Formula  Space group  System  Functional  Remark  Result
monoclinic In₃Zn₈Ca₃  #12  substitutional silicon on the indium site (SiIn) (8-fold site), 1 in every 6 substituted  PET-MAD-S 1.6 (machine-learned potential)  -  substitutional energy 0.57 eV
tetragonal TaTiMg  #129  substitutional aluminum on the magnesium site (AlMg), x_Al = 25%  r2SCAN+SOC  -  DOS within ~0.4 eV of E_F 0.893 states/eV per atom
tetragonal Cu₂MoTi₃  #123  -  EAM (force field)  doubtful: it relaxed to a cell whose proportions differ from the given one's by over 8%  volume 15.4 Å³/atom
Ta5BGe3  P63/mcm  neutral Ge vacancy, 36-atom cell  GGA-PBEsol  -  DOS within ~0.4 eV of E_F 0.419 states/eV per atom
orthorhombic CuYMg  #57  substitutional indium on the magnesium site (InMg), 1 in every 8 substituted  r2SCAN+SOC  -  DOS within ~0.4 eV of E_F 0.634 states/eV per atom
MnRhCl6  C2  sheet, 2 layers  PBEsol+DMFT  -  computed bandgap energy 0.69 eV
(100) tetragonal CoBaSi surface  #129  film thickness 9.7 Å  GGA-PBEsol  -  E_surf 0.97 J m⁻²
tetragonal ZnPt₂Y  #123  neutral zinc vacancy (VZn), pure-element reservoirs, 32-atom supercell  r²SCAN  doubtful: it includes the strain energy of another functional's geometry  E_form 0.76 eV
(101̄0) trigonal Ag₃MgCa₂ surface  #164  film thickness 13.0 Å  HSE  doubtful  DOS within ~0.2 eV of E_F 0.503 states/eV per atom
Co2AgAl3  P4/mmm  -  GGA-PBEsol  -  elastic stiffness constant C33 162.5 GPa; elastic stiffness constant C44 86.67 GPa; polycrystalline Poisson's ratio ν (Hill average) 0.302; polycrystalline longitudinal sound velocity 6.055 km s⁻¹; shear sound speed (polycrystalline) 3.227 km s⁻¹; Debye characteristic temperature from elastic data 458.7 K
orthorhombic PtFeO₃  #65  -  r²SCAN  -  formation energy per atom -0.94 eV/atom
monoclinic HgCd₄SeTe₄  #8  -  LDA  -  computed bandgap energy 0.18 eV
(100) orthorhombic Pd₃Co₃Fe surface  #44  film thickness 5.3 Å  HSE  -  magnetic moment 1.46 Bohr magnetons per atom
orthorhombic GaInBSb₃  #44  -  r²SCAN  -  volume 26.9 Å³/atom
(101̄0) trigonal CdSr₂O₃ surface  #164  film thickness 12.3 Å  r²SCAN  -  electron affinity 2.16 eV
tetragonal Ag₂Ca₂SeTeF₂  #99  -  HSE  -  computed bandgap energy 1.70 eV
monoclinic Ti₂Zr₃Hf₃N₈  #8  neutral nitrogen vacancy (VN) (next to 2 Ti and 4 Zr), pure-element reservoirs, 48-atom supercell  GGA-PBEsol  -  E_form 3.17 eV
monoclinic Ta₂TiC₂  #15  -  r²SCAN  -  shortest interatomic distance d_min 2.107 Å
Sc3MnNi2  P4/mmm  (110) surface, 4.4 Å film  HSE  -  computed bandgap energy 0.00 eV
(100) tetragonal AgMgBaGe₂ surface  #119  film thickness 6.8 Å  HSE  -  work function Φ 3.51 eV
(112̄0) trigonal ScCsGeBr₆ surface  #149  film thickness 3.5 Å  r²SCAN  -  mean nearest-neighbour distance 2.603 Å; film thickness (nucleus to nucleus) 3.478 Å; shortest interatomic distance d_min 2.444 Å
(001) tetragonal palladium difluoride surface  -  film thickness 5.2 Å  r²SCAN  -  E_surf 0.64 J m⁻²
B19 PtNb  -  -  HSE  -  DOS within ~0.2 eV of E_F 0.647 states/eV per atom; ⟨v_F⟩ 5.289 10⁵ m/s
triclinic manganese antimony telluride  #2  substitutional chromium on the manganese site (CrMn) (site 2 of 2), 1 in every 4 substituted  MACE-MPA-0 (machine-learned potential)  not the ground state  substitutional energy 0.13 eV